Computed values

Formula; Symmetry; Case; Functional; Remark; Result
glassy Si4O5N2; -; one triplet O2 molecule, at one cell's bottleneck, in a ring of 7 Si, 3 N and 4 O atoms, centred 2.1 Å from the nearest atom of the undisturbed glass, closest contact O to O 2.40 Å; PBE0-D3(BJ) on r²SCAN+rVV10 geometries; "not checked against measurements; a learned potential made the glass; the search can miss sites where the gas takes an electron or reacts"; "activation energy for permeation, from the gas phase to the top of the easiest path through the glass 1.89 eV; diffusion barrier (highest point on the lowest-barrier path through the glass, relative to the lowest-energy site) 1.97 eV"
monoclinic zirconium dioxide; -; rhenium at the zirconium position, net spin 0 μB at charge +3 and 1 μB at charge +2; HSE06; "the host also self-traps holes; such barriers missed their lab check, and real ones can be far lower"; "classical h⁺ capture barrier (CCD curve crossing, q_initial = +2) 0.11 eV; ΔEb for h⁺ capture (Marcus), initial charge state +2 0.08 eV"
bare TiN(100); -; "surface Ti atom (bonded to 5 N, and to Cl of the adsorbate; 0.1 Å below the adsorbate-free surface's top heavy atom; one of 3 alike) beside intact adsorbed Si(nPr)Cl3, coverage 0.86 per nm²"; RPBE ΔSCF on r²SCAN+rVV10 geometries; "its lab check passed, but had no case like this; its calibration, in a metal, may not carry over; at best metastable, as a reacted form is lower; a bond of the surface opens"; Ti 2p3/2 binding energy (referenced to the Fermi level, calibrated to one measured line) 454.82 eV
hydrogen–yttrium neutral-atom pair in isolation; -; lowest electronic state found, relative to the separate atoms; scalar-relativistic Hartree-Fock; not checked against measurements; "interaction energy at a separation of 0.05 Å 7494.0 eV; interaction energy at a separation of 0.07 Å 4696.3 eV; interaction energy at a separation of 0.1 Å 2757.9 eV; interaction energy at a separation of 0.125 Å 1921.1 eV; interaction energy at a separation of 0.15 Å 1397.1 eV; interaction energy at a separation of 0.2 Å 809.3 eV"
gaseous TiF3(NH3); -; name: amminetrifluorotitanium; ωB97M-V//ωB97X-D3(BJ); "a ground state's spin is unsure; spin-contaminated"; "Ti 3d character of the excess-electron orbital in the fragmented anion 68 %; Ti 4s character of the excess-electron orbital in the fragmented anion 29 %; root-mean-square radius of the orbital occupied by the excess electron in the dissociated anion 1.6 Å"
Ag interstitial in a-As2Se3; -; charge 0, mean over cells; r²SCAN; "a learned potential made the glass; charge or spin leaves the guest in some cells; the guest binds to a flaw of the glass in some cells"; "Bader charge of Ag in the initial-state minimum before the hop 0.34 e; N↑ − N↓ in the initial state of migration 1 μ_B; NN distance of Ag (initial state, IS, of the migration path) 2.58 Å; strain energy of the amorphous host at the initial state of the hop 0.58 eV"
slab model of the orthorhombic Pca21 HfO2 (001) surface (free-standing, 6 cation layers); -; polar axis c, 1×2 cell, with 2 × (OH⁻ added on the positive face and H⁺ added on the negative face), doped with 1 Ti for Hf per 52 Å² cell, dopants in the outermost cation layer at the polarization's negative face; LDA on r²SCAN+rVV10 geometries; not checked against measurements; dissolution energy of rutile TiO2 with displaced host cations forming monoclinic HfO2 -0.361 eV per Ti
oxygen–osmium neutral-atom pair in isolation; -; lowest electronic state found, head-on collision, by centre-of-mass energy; scalar-relativistic CCSD(T); "not checked against measurements; lacks spin-orbit coupling, which matters here"; "apsis of the collision at 1 eV 1.301 Å; apsis of the collision at 3 eV 1.267 Å; apsis of the collision at 10 eV 1.184 Å; apsis of the collision at 30 eV 1.053 Å; apsis of the collision at 100 eV 0.863 Å"
rock salt ZnO; -; stress-free; PBEsol; the same calculation in r2SCAN+rVV10 missed its lab check; E − Ewz 224.2 meV per formula unit
gaseous BMe2⁻; -; anion of: dimethylboron; ωB97M-V//ωB97X-D3(BJ); -; ground-state spin multiplicity (2S + 1) 1
the gas-phase ion-pair formation e⁻ + BBr3(PMe3) → BBr2(PMe3)⁺ + Br⁻ + e⁻; -; -; B2GP-PLYP-D3(BJ)//ωB97X-D3(BJ); not checked against measurements; Eth (thermochemical, 0 K) 6.10 eV
gas-phase reaction Al(CH3CH(CH3)O)(CH3)2 + Si(OH)(CH3)(OSiH3)2 → Al(OSi(CH3)(OSiH3)2)(CH3CH(CH3)O)(CH3) + CH4; -; "second reactant: a molecular model of a silanol beside a methyl; surface modeled: a low-k organosilicate"; PBE0-D3(BJ)//ωB97X-D3(BJ); "not checked against measurements; the new group bends back onto the metal, which a surface may not allow"; ΔHr(T = 298 K) -177.3 kJ mol⁻¹
4H-SiC; P63mc; Y on C's site, on the 2a site with 4 Si neighbours at a mean 1.89 Å, with the pure elements as reservoirs; HSE06; "an unsure finite-size correction; a hybrid suits this metal reservoir poorly; not checked against measurements"; formation energy at the VBM for charge state +5 4.45 eV
amorphous SiO2 with 4.1 OH/nm²; -; butyl(dimethylamino)dimethylsilane adsorbed, 1.45 nm² cell; transition-state theory on HSE06-D3(BJ)//r²SCAN+rVV10; "not checked against measurements; one patch of a glass that a learned potential made; the slab has a lower form"; "Arrhenius parameter Ea of molecular desorption at 250 °C 1.22 eV; log10(k_des/s⁻¹) for molecular desorption at 150 °C 5.1; log10(k_des/s⁻¹) for molecular desorption at 250 °C 7.9; log10(k_des/s⁻¹) for molecular desorption at 350 °C 9.8; log10(k_des/s⁻¹) for molecular desorption at 450 °C 11.1"
a-In–Ga–Zn–O with cation ratio In:Ga:Zn = 3:1:2; -; Ga atom (bonded to 4 O at 1.82 to 1.88 Å), defect-free, quenched sample 7; HSE06 on r²SCAN geometries; "such values missed their lab check; a learned potential made the glass; the sign means little, as η is near 1"; ⁷¹Ga quadrupole coupling constant (C_Q) -13.2 MHz
surface reaction MoF6(ads) + SiH3(ads) → MoF5(ads) + SiH3F(ads) on Mo(110); -; -; harmonic transition-state theory on RPBE//rev-vdW-DF2; only an estimate, as no saddle converged; log10 kb (s⁻¹ per site, unit coverages) at 300 °C -13.4
(0001) surface of β-Si3N4 with NH2 and NH coverages of 6.0 and 6.0 nm⁻²; -; "S atom (bonded to N and Si of the surface; accepting an H bond from N) of reacted atomic S (turned into H2NS (with NH2 from the slab, on Si)), coverage 0.67 per nm²"; PBEsol ΔSCF on r²SCAN+rVV10 geometries; "not checked against measurements; other products may be lower"; ΔEB(S 2p3/2) relative to S bound to 2 H in H2S(g) -3.43 eV
gaseous GaMe2(iBu)⁻; -; doublet, anion of: isobutyldimethylgallium; ωB97X-D3(BJ); the ion is at best metastable; zero-point energy 5.203 eV
amorphous In-Ga-Zn oxide (In:Ga:Zn = 5:1:3); -; "In atom (bonded to 5 O and 1 H; to 6 O without the defect; 1.98 Å from the defect) at an O vacancy holding one H (charge +1; as H on metal; the missing O was bonded to 2 In, 1 Ga and 1 Zn; nearest metals In at 2.0 Å, In at 2.2 Å, Zn at 2.5 Å, Ga at 2.8 Å and Zn at 3.6 Å)"; r²SCAN; "such values missed their lab check, which had only other elements; a learned potential made the glass; the structure isn't a minimum in HSE06"; "nuclear quadrupole interaction constant C_Q(¹¹⁵In) -147 MHz; asymmetry ηQ of the quadrupole coupling tensor 0.72"
bilayer of H-WSTe (S-W-Te from the bottom) on WSe2 sliding from AbA BcB to AbA CaC stacking; -; sites lettered from the bottom, anions in capitals, strained to a common lattice; HSE06-D3(BJ) on r²SCAN+rVV10 geometries; not checked against measurements; "electrostatic potential step change (top − bottom, in vacuum) 119.1 mV; out-of-plane 2D switchable polarisation (magnitude of ΔPz/2) 0.527 pC/m"
single-layer MoS2 with an amorphous HfO2 overlayer; -; "Hf atom (bonded to 8 O at 2.06 to 2.30 Å; 5.6 Å into the amorphous HfO2 from the interface) in a stack"; PBEsol ΔSCF on HSE06+D3(BJ) geometries; "atoms' shifts narrowly missed their lab check; one small model of the interface; the frozen core made Hf's shifts 21% too large in test molecules"; "Hf 4f CLS vs. mean BE inside a-HfO2 0.04 eV; Hf 4f BE shift due to initial-state effects, relative to the average BE inside the a-HfO2 layer 0.07 eV; final-state contribution to the Hf 4f core-level shift relative to the mean line inside the amorphous HfO2 -0.03 eV"
LuRhIn; Pnma; r2SCAN structure, axes b < a < c; PBEsol + Boltzmann transport with a constant relaxation time; "the same calculation in r2SCAN missed its lab check on Hall coefficients for a constant mean free path; so anisotropic that a polycrystal's value can lie far from the mean"; "295 K ordinary Hall coeff. (low field, B along a, − for electrons, + for holes) 3.64 ×10⁻¹⁰ m³/C; low-field Hall coefficient R0 for H ∥ b at T = 295 K 4.97 ×10⁻¹⁰ m³/C; low-field ordinary Hall coefficient RH at 295 K for B ∥ c 3.39 ×10⁻¹⁰ m³/C; ordinary RH at 295 K (low-field limit, directional average, negative if electron-like) 4.00 ×10⁻¹⁰ m³/C"
tungsten semicarbide; P-31m, trigonal; neutral tungsten vacancy defect, rich limits set by the pure elements or spontaneous vacancies, ignoring other compounds; r²SCAN; not checked against measurements; "defect formation energy (W-rich) 1.42 eV; defect formation energy (C-rich) 1.38 eV"
*CCH2CH2CCCH2CHC + *O → *CCH2CH2CCCHCHC + *OH on Ru(0001); -; -; harmonic transition-state theory on rev-vdW-DF2; this method missed its lab check on barriers; "common logarithm of the rate constant of the forward reaction in s⁻¹ per site, at 200 °C and unit coverages -2.4; common logarithm of the rate constant of the forward reaction in s⁻¹ per site, at 300 °C and unit coverages 0.3; common logarithm of the rate constant of the forward reaction in s⁻¹ per site, at 400 °C and unit coverages 2.1; log10 kb (s⁻¹ per site, unit coverages) at 300 °C 4.2"
SiBr3CH3 adsorbed on Si-terminated C49-TiSi2(021) (axes a < c < b); -; -; detailed balance with unit sticking on r²SCAN+rVV10//rev-vdW-DF2; the same calculation in rev-vdW-DF2 missed its lab check on binding energies; "log10 k_des(200 °C) in s⁻¹ 12.6; log10 k_des(300 °C) in s⁻¹ 13.3; log10 k_des(400 °C) in s⁻¹ 13.7"
aqueous-phase peroxyacetic acid oxidation of the Si-H bond in a Si(GeH3)2(SiH3)-H cluster representing SiGe; -; 3 further explicit waters, etchant at 1 mol/L, one-step oxidation; ωB97M-V/C-PCM//B3LYP-D4; "this method missed its lab check; the change with temperature is unreliable; B3LYP-D4 and ωB97M-V disagree, so the saddle may be misplaced; probably too high, as this functional overestimates saddles with a long O-O bond"; log10 of the pseudo-first-order Eyring rate constant per bond in s⁻¹ at 80 °C and 1 mol/L etchant -11.8
initially bare Al(110), after adsorbing 1.1 I per nm²; -; 0.90 nm² cell; r²SCAN+rVV10; -; "mean Bader charge per added iodine atom bonded to 2 Al -0.76 e; mean I-Al bond length for added iodine bonded to 2 Al 2.789 Å"
platinum(II,IV) oxide; Pm-3n, cubic; -; optB88-vdW//rev-vdW-DF2; "not checked against measurements; open d shells are described poorly without a U"; "Gibbs energy of formation, harmonic approximation, 200 °C, O2 pressure 1 bar, from solid Pt -0.340 eV/atom; Gibbs energy of formation, harmonic approximation, 300 °C, O2 pressure 1 bar, from solid Pt -0.286 eV/atom; Gibbs energy of formation, harmonic approximation, 400 °C, O2 pressure 1 bar, from solid Pt -0.234 eV/atom"
an isolated pair of neutral C and Ti atoms; -; lowest electronic state found, relative to the separate atoms; scalar-relativistic r²SCAN; "not checked against measurements; r2SCAN's free Ti atom has a configuration that isn't the lowest in CCSD(T)"; "interaction energy at a separation of 0.6 Å 192.8 eV; interaction energy at a separation of 0.7 Å 106.1 eV; interaction energy at a separation of 0.8 Å 58.39 eV; interaction energy at a separation of 0.9 Å 31.62 eV; interaction energy at a separation of 1 Å 16.42 eV; interaction energy at a separation of 1.1 Å 7.409 eV"
dimolybdenum nitride; I4_1/amd, tetragonal; cobalt at the nitrogen position; PBEsol on r²SCAN geometries; "not checked against measurements; the host's order may not be its lowest; the perfect host can distort, which makes this less sure"; E_sol(Co) vs. bulk Co and N2 4.22 eV
C3≡Si• dangling bond near the SiO2/4H-SiC(11-20) interface; -; 0.8 Å into the 4H-SiC from interface 2, total charge 0, reaction: Si-H → H in one of that atom's back bonds; r²SCAN; "one path at one site in one model; an end point may not be fully relaxed; the same calculation in HSE06 missed its lab check"; "Ea (forward) 3.40 eV; ETS − EFS 0.12 eV; reaction energy ΔEr (EFS − EIS) 3.28 eV"
hafnium orthosilicate; I4_1/amd, tetragonal; germanium at the hafnium position, charge -1, spin 1/2, about C2v symmetry, nucleus: Ge with 6 O at 2.07 to 2.20 Å, part of the defect and with the most spin; PBEsol on HSE06 geometries; "this charge is never the stable one; the sign means little, as η is near 1"; ⁷³Ge quadrupolar coupling constant -4.57 MHz